Q: What does transition-state theory on r²SCAN+rVV10 give for the reaction B-O + H2O → B-OH + H-O of one molecule with one B-O bond in borophosphosilicate glass with three B and two P to 14 Si (modelled as Si28B6P4O75) (at one 1.36 Å bond picked for a low product, with the attacked B bonded to 3 O, and the leaving O to 1 B and 1 Si at an angle of 149° to the bond) (remark: not checked against measurements; the glass is a bond-switching model; no tunnelling or back reaction)?
A: The log10 of the pre-exponential factor in s⁻¹ at 25 °C, including the zero-point contribution is 13.5, the log10 of the rate constant in s⁻¹ from the pre-reaction complex at 400 °C is 3.2, the decadic logarithm of the rate in s⁻¹, normalised per bond, with the dissolved molecules in equilibrium with 1 bar of gas at 400 °C is 0.1, the log10 of the pre-exponential factor in s⁻¹ at 400 °C, including the zero-point contribution is 12.5, the log10 of the rate constant in s⁻¹ from the pre-reaction complex at 900 °C is 6.8 and the decadic logarithm of the rate in s⁻¹, normalised per bond, with the dissolved molecules in equilibrium with 1 bar of gas at 900 °C is 2.2.

Q: What does transition-state theory on r²SCAN+rVV10 give for the reaction Si-CH3 + CH3OH → Si-OCH3 + CH4 of one molecule with one Si-CH3 bond in Si₂₇C₁₈O₄₅H₅₄ supercell representing low-k OSG (SiCOH) with 2 terminal methyls per 3 Si (one bond chosen as representative, 1.83 Å long, coordination 3 O + 1 C at the attacked Si and 3 H + 1 Si at the leaving C, angles to the bond at that C 108°, 111°, 113°) (remark: not checked against measurements; the glass is a bond-switching model; no tunnelling or back reaction)?
A: The log10 of the pre-exponential factor in s⁻¹ at 900 °C, including the zero-point contribution is 12.6.

Q: What does transition-state theory on r²SCAN+rVV10 give for the reaction B-O + H2O → B-OH + H-O of one molecule with one B-O bond in borosilicate glass with four B to 15 Si (modelled as Si30B8O72) (at one 1.36 Å bond picked for a low transition state, with the attacked B bonded to 3 O, and the leaving O to 1 B and 1 Si at an angle of 141° to the bond) (remark: not checked against measurements; the glass is a bond-switching model; no tunnelling or back reaction)?
A: The log10 of the pre-exponential factor in s⁻¹ at 25 °C, including the zero-point contribution is 14.7, the log10 of the rate constant in s⁻¹ from the pre-reaction complex at 400 °C is 7.1, the decadic logarithm of the rate in s⁻¹, normalised per bond, with the dissolved molecules in equilibrium with 1 bar of gas at 400 °C is 2.6, the log10 of the pre-exponential factor in s⁻¹ at 400 °C, including the zero-point contribution is 13.6, the log10 of the rate constant in s⁻¹ from the pre-reaction complex at 900 °C is 9.6 and the decadic logarithm of the rate in s⁻¹, normalised per bond, with the dissolved molecules in equilibrium with 1 bar of gas at 900 °C is 3.7.

Q: What does transition-state theory on r²SCAN+rVV10 give for the reaction Si-O + H2 → Si-H + H-O of one molecule with one Si-O bond in amorphous Si-O-C network in which 9% of the atoms are C and none are H (model stoichiometry Si₄₂C₁₀O₆₄) (attack on Si bonded to 4 O, cleaving one typical 1.63 Å bond to O that bridges 2 Si at 134°) (remark: not checked against measurements; the glass is a bond-switching model; no tunnelling or back reaction)?
A: The log10 of the pre-exponential factor in s⁻¹ at 900 °C, including the zero-point contribution is 12.3.

Q: What does transition-state theory on r²SCAN+rVV10 give for the reaction Si-C + HF → Si-F + H-C of one molecule with one Si-C bond in amorphous hydrogenated silicon carbonitride (a-SiCN:H) containing 39 at.% hydrogen (Si₃₆N₂₂C₂₈H₅₄ model) (for one 1.89 Å bond chosen to give a low-energy product, with 1 H, 1 N and 2 C around the Si under attack and 1 H plus 3 Si around the leaving C, at 90°, 110° and 146° to the bond) (remark: not checked against measurements; the glass is a bond-switching model; no tunnelling or back reaction)?
A: The log10 of the pre-exponential factor in s⁻¹ at 25 °C, including the zero-point contribution is 13.2, the log10 of the rate constant in s⁻¹ from the pre-reaction complex at 400 °C is 5.0, the decadic logarithm of the rate in s⁻¹, normalised per bond, with the dissolved molecules in equilibrium with 1 bar of gas at 400 °C is 1.2, the log10 of the pre-exponential factor in s⁻¹ at 400 °C, including the zero-point contribution is 12.4, the log10 of the rate constant in s⁻¹ from the pre-reaction complex at 900 °C is 8.0 and the decadic logarithm of the rate in s⁻¹, normalised per bond, with the dissolved molecules in equilibrium with 1 bar of gas at 900 °C is 3.2.

Task: estimate the transition-state theory on r²SCAN+rVV10 result for the reaction Si-OH + H2 → Si-H + H2O of one molecule with one Si-OH bond in SiO₂ glass with six Si atoms per OH group (represented by Si₃₆O₇₅H₆) (for one reaction site picked to give a low-energy transition state, where O joining 1 H and 1 Si at 114° is displaced from Si bonded to 4 O, breaking a 1.62 Å bond) (remark: not checked against measurements; the glass is a bond-switching model; the highest of 2 saddles; no tunnelling or back reaction).
Answer: log10 of the pre-exponential factor in s⁻¹ at 900 °C, including the zero-point contribution 9.6